Simulation summary

Within PET-OMAD-S (machine-learned potential), HfSi5C6 (space group R3, no. 146) is found to have an elastic modulus C44 of 124.2 GPa, a Poisson's ratio (Hill) of 0.240, a polycrystalline longitudinal sound velocity of 8.575 km s⁻¹, a polycrystalline transverse sound velocity of 5.013 km s⁻¹ and a θD from the mean sound velocity of 741.0 K.
Mo2SnC (space group P-6m2) was studied in PET-OMAD-S (machine-learned potential), where its elastic modulus C44 equals 66.04 GPa, its Poisson's ratio (Hill) equals 0.324, its polycrystalline longitudinal sound velocity equals 5.649 km s⁻¹, its polycrystalline transverse sound velocity equals 2.885 km s⁻¹ and its θD from the mean sound velocity equals 397.7 K.
Within PET-OMAD-S (machine-learned potential), Cs2AuH5 (space group I4mm) is found to have an elastic modulus C44 of 4.89 GPa, a Poisson's ratio (Hill) of 0.315, a polycrystalline longitudinal sound velocity of 1.974 km s⁻¹, a polycrystalline transverse sound velocity of 1.026 km s⁻¹ and a θD from the mean sound velocity of 121.8 K.
magnesium metasilicate (space group R32, no. 155) was studied in rigid-ion Morse (force field), where its elastic modulus C44 equals 46.14 GPa, its Poisson's ratio (Hill) equals 0.343, its polycrystalline longitudinal sound velocity equals 9.273 km s⁻¹, its polycrystalline transverse sound velocity equals 4.532 km s⁻¹ and its θD from the mean sound velocity equals 725.8 K. Experiment gives MgSiO3 (enstatite, Pbca) a Poisson's ratio of 0.22. Experiment gives MgSiO3 (orthorhombic) a transverse speed of sound of 4.864 km/s (single crystal, 298 K, Hill average from single-crystal elastic constants, Brillouin scattering). Experiment gives MgSiO3 (perovskite, Pnma) a longitudinal speed of sound of 10.94 km/s (298 K, isotropic average). Experiment gives MgSiO3 (phase not stated) a Debye temperature of 710 K.